## CrB-type SiY, under biaxial strain of +1.5% in the (100) plane
WC results
D(E) averaged from about 0.2 eV below to about 0.2 eV above EF: 0.573 states/eV per atom
mean magnitude of the group velocity on the Fermi surface: 4.129 10⁵ m/s

## FrO4Rb2Ta (I-42m, tetragonal)
DFT-PBEsol results
volume: 23.4 A^3/atom

## In2MnZnF6 (Fm-3m)
DFT-PBEsol results
maximum site-projected spin moment: 4.326 μB

## AgCuLi (Imm2, orthorhombic)
DFT-PBEsol results
volume: 13.8 A^3/atom